Computed values

At the HSE06 level, a (11-20)-oriented Ag2Cu5 surface [R-3m] (5.3-Å-thick slab) (remark: doubtful: it includes the strain energy of another functional's geometry) shows a surface energy of 1.15 J/m2.
According to r²SCAN+rVV10, SrFeRhAs2 [I-4m2] has a density of states within about 0.2 eV of the Fermi level of 0.415 states/eV per atom.
According to PBEsol, Zn substituting for Mg in Mg2Pt9Ni [P4/mmm] (1 in 8) (remark: doubtful) has a net spin moment of the cell of 0.016 μB.
According to HSE06, a (110)-oriented TiNb2Ru3 surface [P4/mmm] (8.6-Å-thick slab) (remark: doubtful: it includes the strain energy of another functional's geometry) has a surface energy of 2.45 J/m2.
According to r2SCAN, a (100)-oriented MoCo2Ni surface [I-4m2] (5.3-Å-thick slab) has a net moment of 0.83 μB/atom.
According to HSE06, the (010) surface of Pb3SnS4 [P21/m] (6.2 Å film) has a mean distance to the nearest neighbour of 2.596 Å, a distance between the film's outermost nuclei of 3.976 Å and a shortest distance between two atoms of 2.382 Å.
According to r²SCAN+D3(BJ), a two-dimensional crystal of NbOBr2 [P-1] (layer count 1) has a mean electron mass of 0.65 m_e.
According to PBEsol, a (001)-oriented arsenopyrite-type FeAsSe surface (10.8-Å-thick slab) (remark: doubtful: the cells may differ in a second way, such as a distortion that only some of them made, so their differences needn't come from the stated change) has a surface energy of 1.03 J/m2.
According to HISS, a (010)-oriented Ga3NPSb surface [Cm] (5.6-Å-thick slab) has a calculated smallest direct gap of 1.612 eV.
According to rev-vdW-DF2, a (010)-oriented YIrGe surface [Pnma] (4.3-Å-thick slab) (remark: doubtful: it includes the strain energy of another functional's geometry) has a surface energy of 1.54 J/m2.
At the PBEsol level, neutral V_Mn in Mn2FeB2 [P4/mbm] (supercell size: 40 atoms) shows a density of states within about 0.4 eV of the Fermi level of 0.817 states/eV per atom, a spin polarisation near the Fermi level of 13.08 %, a net spin moment of the cell of 32.24 μB and a largest spin moment on one atom of 1.600 μB.
At the HSE06 level, a film with its surfaces parallel to the (101) planes of Cu2Al5 (~8 Å thick, outermost Cu replaced by Co) (remark: doubtful) shows a density of states within about 0.2 eV of the Fermi level of 0.276 states/eV per atom and a largest spin moment on one atom of 1.759 μB.
At the PBEsol level, NiAs-type ScTe shows a lattice constant a of 4.029 Å and a lattice constant c of 6.980 Å. As measured, ScTe (P63/mmc) has a = 4.122, c = 6.735 Å (NiAs type).
According to r2SCAN, B_C (site 4 of 4) in Hf2Ta5C7 [R-3m] (4.76% B-doped) has a lattice constant a of 3.192 Å, a lattice constant c of 54.73 Å, a mean distance from the doped site to its 6 nearest neighbours of 2.250 Å and a change in volume per atom of 0.391 %.
At the SG4 level, the (010) surface of MgY3Ir3Zn2 [Amm2] (12.2 Å film) shows a density of states within about 0.2 eV of the Fermi level of 0.423 states/eV per atom.
According to HSE06, VNiGe [P21/m] has a calculated band gap of 0.00 eV.
At the LDA level, a (010)-oriented YScIn2N4 surface [P21/m] (8.3-Å-thick slab) (remark: doubtful: the gap is so narrow that the bands may be crossed or inverted) shows a calculated band gap of 0.04 eV.
At the r2SCAN level, Zr_Nb (site 2 of 2) in HfNb2V3N6 [P3m1] (1-in-8 replacement) shows a lattice constant a of 2.913 Å, a lattice constant c of 16.04 Å, a mean distance from the doped site to its 6 nearest neighbours of 2.220 Å and a change in volume per atom of 0.549 %.
According to LDA, CaMg2Au2 [I4/mmm] has a density of states within about 0.4 eV of the Fermi level of 0.446 states/eV per atom.
According to vdW-DF2, Nb2MoAlC2 [P3m1] has a density of states within about 0.4 eV of the Fermi level of 0.495 states/eV per atom.
According to PBEsol, a (100)-oriented dittmarite-type KH2MnPO5 surface (8.5-Å-thick slab) (remark: not the ground state) has an ionization energy of 4.29 eV.
According to MACE-MPA-0 (machine-learned potential), SnSi6Ge5 [P1] has a bulk modulus of 52 GPa.
At the r2SCAN level, fluorite-type PtAl2 shows a density of states within about 0.4 eV of the Fermi level of 0.373 states/eV per atom.
According to PBEsol, a (100)-oriented In5Cl3I2 surface [C2/m] (12.7-Å-thick slab) has an ionization energy of 5.00 eV.
According to PBEsol, a neutral Ge vacancy (site 1 of 3) in La2Pd3RuGe4 [P-4m2] (30-atom cell) has a density of states within about 0.4 eV of the Fermi level of 0.549 states/eV per atom.
According to PET-OMat-S (machine-learned potential), Mn3Fe6CoNi5 [Cm] has an energy of formation of 0.03 eV/atom.
According to PBEsol, N_O in K2RuO2F4 [C2/m] (1-in-8 replacement) has a net spin moment of the cell of 1 μB.
According to r2SCAN, Cu2Ag2Al3 [P1] has a density of states within about 0.4 eV of the Fermi level of 0.270 states/eV per atom and an energy of mixing from Ag4Al3 and Cu4Al3 in the R3 structure of 32.83 meV/atom.
At the r²SCAN+D3(BJ) level, TaSnSSe3 [Pm] shows a mean spacing of the layers of 6.021 Å.
At the r²SCAN+rVV10 level, Cl substituting for Br (next to 2 Mg and 1 Ni) in Mg2NiBr6 [C2/m] (1 in 18) shows a lattice constant a of 14.03 Å, a lattice constant b of 3.750 Å, a lattice constant c of 9.035 Å, a mean distance from the doped site to its 3 nearest neighbours of 2.487 Å and a change in volume per atom of -0.396 %.
According to HSE06+BSE, BaRa2Al3Si3H3 [R3] has a median energy of the optical transitions of 2.938 eV.
According to PBEsol, neutral B_i in Y2CuCo3Ge4 [P-4m2] (supercell size: 30 atoms) (remark: doubtful) has a net spin moment of the cell of 1.119 μB.